When a Vac<sub>In</sub>[0] center (12-fold site) in InCuAg<sub>4</sub> [Cm] (36-atom cell, from the pure elements) is calculated with PBEsol, the E<sub>f</sub> is 0.66 eV.

We ran LDA on CdPbAsSb [Cc] and found that its DOS within ~0.4 eV of E<sub>F</sub> is 0.193 states/eV per atom.

We ran r2SCAN on a Vac<sub>Mg</sub>[0] center (site 1 of 2) in Pb<sub>4</sub>Mg<sub>3</sub>S<sub>7</sub> [R-3m] (42-atom cell) and found that its mean radial displacement of the defect's first coordination shell (positive outward) is 0.178 Å and its greatest distance moved by any host atom is 0.211 Å.

We ran HSE06 on a Se<sub>Sb</sub>[0] center (site 1 of 2) in Sc<sub>5</sub>Sb<sub>4</sub>Se [Immm] (30-atom cell) and found that its DOS within ~0.4 eV of E<sub>F</sub> is 0.275 states/eV per atom.

When V2IrC [R3m] is calculated with r2SCAN, the V/N is 11.4 Å3/atom.

When NbAlO<sub>4</sub> [P2/c] is calculated with HSE06, the calculated largest E<sub>g</sub> near the Fermi energy is 4.752 eV and the calculated energy gap between occupied and unoccupied states is 4.752 eV.

In the lab, Al2O3 (phase not stated) shows an electron affinity of 1.92 eV. We ran r2SCAN on Al<sub>2</sub>O<sub>3</sub>(010) surface [C2/c] (11.5 Å film) and found that its CBM depth below vacuum is 3.09 eV.

We ran PBEsol on a Mo<sub>Al</sub>[0] center (site 3 of 5) in Al<sub>9</sub>CoRuMo [P1] (36-atom cell) and found that its mean radial displacement of the defect's first coordination shell (positive outward) is -0.012 Å and its greatest distance moved by any host atom is 0.064 Å.

We ran WC on a Na<sub>Cd</sub>[0] center in CdNa<sub>2</sub>GeSe<sub>4</sub> [I-4] (32-atom cell) and found that its total spin magnetic moment of the cell is 0.944 μ_B and its maximum local spin moment is 0.047 μ_B.

We ran HISS on MnPtRhPd6 [Cm] (remark: not the ground state) and found that its calculated bandgap energy is 0.00 eV.

When Ba4Sr2AlGaO2 [I4/mmm] is calculated with HSE06, the v<sub>t</sub> (polycrystal) is 2.207 km s⁻¹ and the elastic-constant Debye temperature T<sub>D</sub> is 232.1 K.

When a (110) film of BaCd (about 9 Å thick, with Y for the outermost Ba) is calculated with PBEsol, the average distance from each atom to its closest neighbor is 3.294 Å, the thickness between the outermost atoms is 5.462 Å and the shortest interatomic distance between a substituted site and the remainder of the film is 3.158 Å.

When GaZnZr<sub>4</sub>C<sub>2</sub>(11-20) surface [P-6m2] (4.9 Å film) is calculated with HSE06, the DOS within ~0.2 eV of E<sub>F</sub> is 0.623 states/eV per atom.

When SrRh2Al2 [P4/nmm] is calculated with PET-OMat-S (machine-learned potential), the ΔE<sub>f</sub> is -0.73 eV atom⁻¹.

When ZrCu<sub>2</sub>Na<sub>2</sub>S<sub>4</sub>(010) surface [C2/m] (5.5 Å film) is calculated with HSE06, the calculated bandgap energy is 1.51 eV.

We ran r2SCAN on Bi<sub>2</sub>AuPt(11-20) surface [R-3m] (6.0 Å film) and found that its DOS within ~0.2 eV of E<sub>F</sub> is 0.560 states/eV per atom.